Simulation summary

HfTaCr4 (space group F-43m) / HSE06 hybrid DFT / computed electronic band gap: 0.00 eV
PrCuO3 (space group R-3c) / PBEsol+DMFT (remark: 4f levels left out) / computed electronic band gap: 0.00 eV
Ni2Pd2Au (space group Pmmn), (2+2) SL / HSE06 hybrid DFT / computed electronic band gap: 0.00 eV
PdTeSe (space group P3m1), 1 + 1 superlattice / r2SCAN+D3(BJ)+SOC / computed electronic band gap: 0.00 eV